Simulation summary

When Ti diffusion along the Cu(111)/Ru(0001) coincidence interface (near-coincidence match 13:12, rotated through 16.1°, Ru layer strained in plane by -2.7% and -2.7%) is calculated with GGA-PBEsol (remark: the same calculation in r2SCAN missed its lab check; an idealized interface), the activation enthalpy of diffusion in the [-101] direction, including any defect formation enthalpy is 1.65 eV, the activation enthalpy of diffusion in the [1-21] direction, including any defect formation enthalpy is 1.65 eV, the activation energy in the easiest direction minus the bulk value is -0.32 eV and the activation energy in the easiest direction minus the bulk value, plus the segregation energy is -1.22 eV.
We ran r²SCAN+rVV10 on a single Sn adatom on W(110) (remark: this method missed its lab check on metal adatoms) and found that its Ead, free-atom reference (negative for exothermic adsorption) is -4.783 eV.
We ran r²SCAN on Zn at the Σ3 (112)[1-10] symmetric tilt grain boundary in fcc Rh (substituting for Rh, 2.83 solute atoms per nm²) and found that its d_min(Zn-Rh) is 2.59 angstrom, its net Bader charge of the Zn solute atom is 0.49 e and its GB expansion along the plane normal, referenced to the clean GB is -0.02 angstrom.
When the carbon-vacancy pair (C_i–Vac_Os) in cubic OsAl (space group Pm-3m) is calculated with r²SCAN (remark: not checked against measurements), the E_f − E_f,min for C sites, Os-rich limit bounded by zero native defect formation energy is 1.74 eV, the E_f − E_f,min for C sites, Al-rich limit bounded by zero native defect formation energy is 0.78 eV and the ΔEf relative to the most stable C site (midpoint chemical potentials) is 1.26 eV.
When ZnS (space group F-43m) (in tension along [111], other stresses relaxed) is calculated with r²SCAN, the minimum Zn–S distance at maximum stress among atoms that are neighbors in the unstrained crystal is 2.35 angstrom and the d_max(Zn–S) at peak stress over pairs that are neighbors at zero strain is 2.62 angstrom.
We ran RPBE//rev-vdW-DF2 on the reaction Ti(N(CH3)2)2Cl2* → Ti(N(CH3)2)Cl2* + N(CH3)2* on Al-terminated Al3Ti(110) precovered with 8.6 Cl per nm² (simulation cell of 1.4 nm² in the surface plane) (remark: the surface itself rearranges; the program warned about an electronic state; may include a further rebuilding of the surface; the layer is metastable; only an estimate, as no saddle converged; the reactant is unbound in this method, so this means little) and found that its activation barrier relative to the adsorbed reactant is 3.03 eV.
When silicon replacing gallium in rhombohedral indium gallium zinc oxide (space group R3m) (single-mode RTA at T = 300 K, ordered approximant, net defect charge +1 e, 1×10²⁶ defects/m³, e-ph scattering omitted) is calculated with HSE06 (partly with r²SCAN force constants) + T-matrix and Boltzmann transport (remark: the same calculation in r2SCAN missed its lab check on dopants that give free carriers; the defect's scattering is probably a little low; the real, disordered material conducts heat much less well), the phonon mean-free-path threshold below which 50% of heat conduction occurs is 150 nm.
When a Cl atom (in ClMoO2; bonded to Mo) of reacted MoO2Cl2 (split into ClMoO2 (on Si) and Cl (on Si)) on unpassivated Si(111) surface in the 2×2 adatom–rest-atom structure (at a coverage of 0.65/nm²) is calculated with PBEsol ΔSCF on r²SCAN+rVV10 geometries (remark: not checked against measurements; the real surface's full reconstruction is left out; other products may be lower), the ΔBE(Cl 2p3/2) vs. Cl bonded to Mo in MoO2Cl2(g) is -3.06 eV.
We ran HSE06 on Mg on B's site next to O on N's site in h-BN (space group P63/mmc) (at the measured lattice, charge -1, spin 1/2, about Cs symmetry, nucleus: N with 2 B at 1.38 to 1.39 Å and 1 Mg at 1.92 Å, 3.93 Å from the atom with the most spin, mean of 2 alike) and found that its ¹⁴N isotropic hyperfine coupling constant is 0.99 MHz, its ¹⁴N anisotropic hyperfine constant b (A∥ = a + 2b) is 0.20 MHz, its ¹⁴N quadrupole coupling constant e²qQ/h is -3.00 MHz, its asymmetry parameter of the electric-field-gradient (EFG) tensor is 0.44, its net unpaired spin inside the atomic Voronoi polyhedron is 0.002 electrons and its PAW-sphere p spin population of the atom is 0.001 electrons.
We ran GGA-PBEsol on V_Si on Si-terminated C11b MoSi2(001) (most stable bulk-truncated termination) (remark: the same calculation in r2SCAN missed its lab check on pure metals' adatoms; this ideal face wouldn't be stable in equilibrium) and found that its migration barrier is 1.21 eV.
When HCl(ads) on (Al,Rh)-terminated RhAl(110) with P preadsorbed at 7.9 nm⁻² (simulation cell of 1.01 nm² in the surface plane) is calculated with rev-vdW-DF2 (remark: the layer has a lower arrangement that the search missed; the search may have missed a lower arrangement of the layer), the internal Cl-H bond length of the adsorbate is 1.34 angstrom.
When the second intermediate in the aqueous cleavage of the Zr-O bond of Zr(OSiH3)2(OH)-OSiH3 (a cluster model of a silicate of Zr) by HF2⁻ (3 further explicit waters, etchant at 1 mol/L, a path on which the metal first binds the new group; at this point: with the bond whole and a new group other than water on the metal) is calculated with B3LYP-D4/C-PCM, the Zr(central)–O(leaving) bond length is 2.022 angstrom.
When Al(dmap)I adsorbed on Al-terminated NiAl(100) (dmap: 1-dimethylamino-2-propoxide) is calculated with RPBE//rev-vdW-DF2 (remark: the same calculation in rev-vdW-DF2 missed its lab check; some starts fell apart, so it may be short-lived), the formation energy with respect to solid Al and gas-phase CH4, H2O, NH3, HI and H2 is 2.52 eV.
When an In atom (with a share of the trapped electrons; neighbours O at 2.12, 2.16, 2.24 and 2.26 Å; nearest metal In at 2.92 Å; 2.81 Å from the defect) at interstitial H (charge -1; as a hydroxyl; nearest metals Zn at 2.5 Å, Zn at 2.6 Å, Zn at 2.6 Å, In at 2.7 Å and In at 2.8 Å) in amorphous indium zinc oxide with an atomic In:Zn ratio of 2:1 is calculated with LAK ΔSCF on r²SCAN geometries (remark: not checked against measurements; a learned potential made the glass; it may ionize in a larger cell; metals trap two of the electrons, and in HSE06 such forms are almost never as stable as charge +1; without the cell's charged background, about 0.2 eV higher per unit of positive charge), the In 3d core-level binding energy shift relative to the In average in the defect-free film is -0.27 eV.
We ran HSE06 on gadolinium replacing aluminum in monoclinic ordered Ga0.125Al0.875N (space group Cm) (chemically ordered alloy, 2a site, 4 N neighbors, mean bond length 1.90 Å) and found that its no-phonon line energy for electron trapping by the defect in charge state +1 is 5.01 eV, its Franck–Condon relaxation energy on electron trapping by the +1 charge state is 0.72 eV, its average vibrational quantum for electron capture by a centre of charge +1 is 67 meV, its lower limit of the Huang-Rhys parameter for electron capture at q = +1 is 10.7, its classical ΔEb for nonradiative electron capture at charge +1 is 6.38 eV and its peak photon energy emitted if electron capture by the +1 charge state is radiative is 4.29 eV.
When Cu replacing Ga at an edge-type threading dislocation with an a-type Burgers vector in hexagonal gallium nitride (space group P63mc) (Burgers vector 1/3⟨11-20⟩, line along [0001], glide plane (1-100), core structure: 8 ring, one defect per 10.4 Å of line) is calculated with r²SCAN, the nearest-neighbor distance of Cu at the dislocation core, charge state -1 is 1.89 angstrom, the q_Löwdin(Cu) at the dislocation core, defect charge q = -1 is 1.10 e, the local magnetic moment of Cu at the dislocation core, charge state -1 (Hirshfeld partitioning) is 0.41 μB, the lowest-energy site to core center distance (q = -1) is 0.7 angstrom and the excess Voronoi volume of its most stable site in the clean dislocation core, for charge state -1 is 6.8 %.
We ran r²SCAN on C interstitial near the amorphous Al2O3/amorphous InGaZn4O7 interface (a-InGaZn4O7, 1.8 Å from interface 1, bonding 3 O (charge +4) / 1 O + 2 Zn (charge 0)) (remark: one site in one model; one charge is only metastable; the glass itself may hold the carrier; not converged with the cell's size; its depth differs with its charge; the same calculation in HSE06 missed its lab check) and found that its defect level (+4/+3) above EV of a-InGaZn4O7 is 2.23 eV and its defect level (+4/+2) above EV of a-InGaZn4O7 is 1.44 eV.
We ran r²SCAN on an O atom (bonded to 3 In and 1 Zn; 3.78 Å from the defect) at interstitial H (charge +1; as a hydroxyl; nearest metals In at 2.6 Å, Ga at 2.7 Å, In at 2.7 Å, In at 2.9 Å and In at 3.0 Å) in a-InGaZnO (In:Ga:Zn = 3:1:1) (remark: not checked against measurements; a learned potential made the glass; without the cell's charged background, about 0.2 eV higher per unit of positive charge; with the core hole its sign may differ) and found that its initial-state oxygen 1s core-electron binding energy minus its mean value in the film without defects is 0.10 eV and its change in the atom's initial-state O 1s binding energy on introducing the defect is 0.05 eV.
We ran r²SCAN on an H atom (of a hydroxyl; nearest O at 1.028 and 1.56 Å; its O has In at 2.20 Å (which has 5 O), In at 2.27 Å (4 O), In at 2.27 Å (6 O)) at interstitial H (charge -1; as a hydroxyl; nearest metals In at 2.5 Å, In at 2.6 Å, In at 2.8 Å, In at 2.9 Å and In at 3.3 Å) in amorphous In2O3 (a-In2O3) (remark: such values missed their lab check, which had only other elements; a learned potential made the glass; it may ionize in a larger cell; metals trap two of the electrons, and in HSE06 such forms are almost never as stable as charge +1) and found that its NQCC C_Q for ²H is 0.144 MHz and its EFG tensor asymmetry is 0.05.
When a Ge vacancy near the interface of GeO2 on Ge(001) (0.1 Å into the amorphous GeO2 from interface 2, at a site bonded to 1 Ge + 3 O) is calculated with TASK (remark: one site in one model; shallow levels aren't counted; includes a wider rearrangement of the stack), the most stable charge state over the full Ge bandgap is 0.00 e.
When copper in an interstitial position in α-alumina (total magnetization (μB): 1 for q = +2, 0 for q = +1) is calculated with DD-r²SCAN (remark: such barriers missed their lab check, and real ones can be far lower), the Marcus activation energy for hole capture by the defect in charge state +1 is 1.08 eV.
We ran PBEsol ΔSCF on r²SCAN+rVV10 geometries on a surface O atom (bonded to 3 Hf; 3.2 Å below the adsorbate-free surface's top heavy atom; one of 2 alike) beside intact adsorbed Sn(NMe2)4 on monoclinic HfO2(-111) fluorinated to 18.3 F atoms/nm² (at a coverage of 0.76/nm²) (remark: its lab check passed, but had no case like this; the surface is metastable, as it has a lower form; a bond of the surface opens) and found that its EB(O 1s) (adsorbate-free surface E_vac = 0, calibrated to one experimental line) is 537.54 eV and its O 1s chemical shift referenced to the substrate's own O 1s line is -0.29 eV.
When the niobium-vacancy pair (Nb_Zr–Vac_O) in monoclinic zirconia (space group P21/c) (charge +2, spin 1/2, on the O site with 3 Zr at a mean 2.09 Å, about C1 symmetry, nucleus: O with 1 Nb at 2.12 Å and 3 Zr at 2.16 to 2.30 Å, 2.12 Å from the atom with the most spin) is calculated with r²SCAN on HSE06 geometries (remark: in a test radical the isotropic part was over 25% off the all-electron value), the ¹⁷O hyperfine coupling (Axx + Ayy + Azz)/3 is -12.8 MHz and the ¹⁷O anisotropic HFCC A_aniso (A∥ = A_iso + 2A_aniso) is -4.13 MHz.
When an ordered monolayer of the amine C6H7N (R-NH2 → RNH2*, R = phenyl) on bare rutile GeO2(110) is calculated with BEEF-vdW on rev-vdW-DF2 geometries (remark: not checked against measurements; sensitive to the slab's thickness; a small difference, which magnifies errors; at one density or more, not every molecule is bonded to the surface), the reaction energy ΔEr per molecule inserted into the monolayer (from 2.80 to 3.74 molecules/nm², negative if downhill) is -0.2 eV and the reaction energy ΔEr per molecule inserted into the monolayer (from 3.74 to 4.20 molecules/nm², negative if downhill) is -0.4 eV.